SrPt2O4 (P42/mmc); r2SCAN; total magnetic moment per atom 0.0 μB/atom
Pd6SiSe2 (P-62m); PBEsol; total magnetic moment per atom 0.0 μB/atom
SnAg2BaTe4 (I-42m); r²SCAN+rVV10; total magnetic moment per atom 0.0 μB/atom
CaNiSn3 (I4mm); r2SCAN; total magnetic moment per atom 0.0 μB/atom
BeCo3Si4 (C2/m); r2SCAN; total magnetic moment per atom 0.0 μB/atom
ZrNb6S8 (P-6m2); r2SCAN; total magnetic moment per atom 0.0 μB/atom
AgPdCaLiSb2 (R3m); r²SCAN+rVV10; total magnetic moment per atom 0.0 μB/atom
germanium(IV) sulfide (GeS2) (Cmc21); r²SCAN+rVV10; total magnetic moment per atom 0.0 μB/atom
SnAl4Ga2LiAs7 (R3m); r2SCAN; total magnetic moment per atom 0.0 μB/atom
Zr3ScN (Pm-3m); r2SCAN; total magnetic moment per atom 0.0 μB/atom
Ni2Co3Fe3 (Pmmm); r2SCAN; total magnetic moment per atom 2.0 μB/atom
WV2O8 (Cm); r²SCAN+rVV10; total magnetic moment per atom 0.0 μB/atom